Computed values

crystal	system	method	shortest Cu-O distance (center to ligand) [Å]	longest Cu-O distance (center to ligand) [Å]	smallest O-Cu-O angle [degrees]	largest O-Cu-O angle [degrees]
gaseous Cu(thd)2⁻	singlet, anion of: bis(2,2,6,6-tetramethyl-3,5-heptanedionato)copper	ωB97X-D3(BJ)	2.073	2.103	89	124